Compound; Symmetry; Case; Functional; Remark; Result
monoclinic hafnium oxide; P2₁/c, No. 14; H interstitial defect paired with Ba substituting for Hf (Hᵢ–Ba_{Hf}), M_tot = 1 μ_B at q = 0, M_tot = 0 μ_B at q = -1, metastable state at q = -1; HSE06; "one charge is never the lowest (negative U); such barriers missed their lab check, and real ones can be far lower"; "classical electron capture barrier at charge 0 from the configuration coordinate diagram 1.02 eV; electron capture barrier from Marcus theory (initial charge state 0) 1.52 eV"
alpha-quartz silica; P3₂21, No. 154; Zr substituting for Si paired with Zr substituting for Si (Zr_{Si}–Zr_{Si}), M_tot = 0 μ_B at q = 0, M_tot = 1 μ_B at q = -1, metastable state at q = 0; r2SCAN; "the same atoms are lower as another defect; the pair isn't bound at some charges; from an extrapolated curve; such barriers missed their lab check, and real ones can be far lower"; "classical electron capture barrier at charge 0 from the configuration coordinate diagram 0.21 eV; electron capture barrier from Marcus theory (initial charge state 0) 0.19 eV; ΔEb for h⁺ capture (Marcus), initial charge state -1 2.27 eV"
4H-silicon carbide; -; Sc substituting for Si paired with O substituting for C (Sc_{Si}–O_{C}), C_h–Si_k site pair, total magnetization 0 μ_B (q = +1) and 1 μ_B (q = 0); HISS; "the carrier changes its orbital on the way; such barriers missed their lab check, and real ones can be far lower"; classical hole capture barrier at charge 0 from the configuration coordinate diagram 1.43 eV
wurtzite zinc oxide; P6₃mc, No. 186; native O interstitial (Oᵢ), μ_tot(q = +1) = 1 μB, μ_tot(q = 0) = 0 μB; HSE06; such barriers missed their lab check, and real ones can be far lower; classical electron capture barrier at charge +1 from the configuration coordinate diagram 0.05 eV